First-principles data

orthorhombic CaSO₄(010)/monoclinic LaVO₄(001) junction, coincidence cell 2 by r2SCAN+rVV10 → W_sep 0.788 J/m^2, minimum atom–atom distance between film and substrate 2.36 angstrom, potential step due to the interface dipole -0.0634 eV
cubic SrTiO₃(110)/tetragonal SnO₂(110) junction by r2SCAN+rVV10 → W_sep 1.07 J/m^2, minimum atom–atom distance between film and substrate 2.03 angstrom, potential step due to the interface dipole -1.05 eV
Pm-3n Nb3Pt(100) on Pnma GeSe(001) by r2SCAN+rVV10 (remark: this method failed a lab check: work of separation) → W_sep 2.65 J/m^2
hexagonal ZrNi₃(0001)/fluorite ThO₂(111) junction by r2SCAN+rVV10 (remark: this method failed a lab check: work of separation) → W_sep 1.36 J/m^2
cubic KBr(100)/monoclinic Y₂SiO₅(10-1) junction by r2SCAN+rVV10 → W_sep 0.788 J/m^2, minimum atom–atom distance between film and substrate 2.56 angstrom, potential step due to the interface dipole -1.39 eV
rhombohedral PtTe(0001)/4H-CdBr₂(0001) junction by r2SCAN+rVV10 (remark: this method failed a lab check: work of separation) → W_sep 0.289 J/m^2
R-3c Al2O3(01-12) on R3m InGaZnO4(11-20) by r2SCAN+rVV10 → W_sep 1.53 J/m^2, minimum atom–atom distance between film and substrate 1.78 angstrom, potential step due to the interface dipole 0.310 eV
trigonal TiTe₂(0001)/rock-salt KH(110) junction by r2SCAN+rVV10 (remark: this method failed a lab check: work of separation) → W_sep 0.288 J/m^2
hexagonal Ti(10-11)/tetragonal InGaP₂(100) [zincblende (110)] junction by r2SCAN+rVV10 (remark: this method failed a lab check: work of separation) → W_sep 2.96 J/m^2
orthorhombic ZrSi(010)/orthorhombic Sr₃P₄(010) junction by r2SCAN+rVV10 (remark: this method failed a lab check: work of separation) → W_sep 0.980 J/m^2
monoclinic SrAl₄O₇(110)/grossite CaAl₄O₇(110) junction, coincidence cell 2 by r2SCAN+rVV10 → W_sep 3.46 J/m^2, minimum atom–atom distance between film and substrate 1.73 angstrom, potential step due to the interface dipole -0.488 eV
rock-salt LiF(100)/monoclinic ZnAs₂(100) junction by r2SCAN+rVV10 → W_sep 0.173 J/m^2, minimum atom–atom distance between film and substrate 2.69 angstrom, potential step due to the interface dipole -0.707 eV